[PBEsol] α-Ti(0001) surface, 11.5 Å thick: surface energy = 2.14 J/m² [observed: Ti (P63/mmc): mean surface energy 1.7 J/m²]
[LDA] wurtzite AlN in P63mc, (11-20) surface, 9.3 Å film: electron affinity = 2.79 eV [observed: AlN (wurtzite, P63mc): electron affinity 1.9 eV (298 K)]